DFT results

* USiSe (space group I4/mmm), neutral vacancy on the Si sublattice (VSi), calculated in a cell of 30 atoms: GGA-PBEsol near-Fermi-level density of states (DOS, window half-width ≈ 0.4 eV) 1.769 states/eV per atom, electron spin polarization in an energy window around E_F 63.14 %, total spin moment m_s of the cell 17.54 Bohr magnetons, maximum atom-resolved spin moment 1.681 Bohr magnetons
* RuCo4Cu9 (space group P-6m2), Au substituting for Cu (site 3 of 5), 11.1% Au: HSE near-Fermi-level density of states (DOS, window half-width ≈ 0.4 eV) 0.378 states/eV per atom, electron spin polarization in an energy window around E_F -33.43 %, total spin moment m_s of the cell 9.223 Bohr magnetons, maximum atom-resolved spin moment 2.195 Bohr magnetons
* Al2AsSb (space group R-3m), neutral H interstitial, 28-atom cell: r²SCAN near-Fermi-level density of states (DOS, window half-width ≈ 0.4 eV) 0.310 states/eV per atom
* RuCoPbO6 (space group P312), neutral He interstitial (He_i), calculated in a cell of 27 atoms: GGA-PBEsol near-Fermi-level density of states (DOS, window half-width ≈ 0.4 eV) 0.519 states/eV per atom, electron spin polarization in an energy window around E_F 11.90 %, total spin moment m_s of the cell 2.934 Bohr magnetons, maximum atom-resolved spin moment 0.512 Bohr magnetons
* TaNb2Ge6 (space group C222): r²SCAN near-Fermi-level density of states (DOS, window half-width ≈ 0.4 eV) 0.324 states/eV per atom
* Zr3W3Al2C4 (space group P-3m1), substitutional Hf impurity at the Zr site (HfZr) (6-fold site), 1 out of 12: SG4 near-Fermi-level density of states (DOS, window half-width ≈ 0.4 eV) 0.368 states/eV per atom
* AuInBi (space group P3m1): MS-PBEl near-Fermi-level density of states (DOS, window half-width ≈ 0.4 eV) 0.388 states/eV per atom
* hexagonal yttrium disilicide: DFT-LDA near-Fermi-level density of states (DOS, window half-width ≈ 0.4 eV) 0.531 states/eV per atom